DFT results

AgAu2Zn2 (space group C2/m) by r2SCAN → real permittivity ε′ at 633 nm -16, absorptive part ε_2 of the complex permittivity for 633 nm light 10
La₃Pd₁₂Ta (space group P4/mmm, no. 123) by r2SCAN → Pd–Pd nearest-neighbor distance 2.74 Å, first-neighbor distance r(Ta–Pd) 2.74 Å, first-neighbor distance r(La–Pd) 2.92 Å